Simulation summary

Compound & Symmetry & System & Functional & Remark & Result \\
\hline
La$_{3}$PSe$_{2}$ & C2/m & - & HSE06 & - & computed energy band gap 0.00 eV \\
S$_{5}$Se$_{5}$Sn$_{4}$Ti & Cm & 2D form, layer number N = 1 & r2SCAN+D3(BJ) & - & mean distance to the closest neighbouring atom 2.567 angstrom; thickness t measured between outermost atomic centres 3.216 angstrom; length of lattice vector a 3.703 angstrom; b lattice parameter 32.11 angstrom \\
Sn3Ge8C3 & Cm & neutral Sn vacancy (site 2 of 3), 42-atom cell, from the pure elements & r2SCAN & - & defect formation energy 1.44 eV \\
Ra2YOsO6 & Fm-3m & N substituting for O, 1 in 18 & r2SCAN & not the ground state & total spin moment m$_{s}$ of the cell 5.985 μ_B; maximum local spin moment 1.557 μ_B \\